First-principles data

Sr2AgAu6Ge (space group C2/m) | r²SCAN | density of states at the Fermi level with spin-orbit coupling 0.33 per eV per atom
HfPtCu (space group Cmcm) | r²SCAN | density of states at the Fermi level with spin-orbit coupling 0.35 per eV per atom | atomization energy per atom with SOC 5.85 eV/atom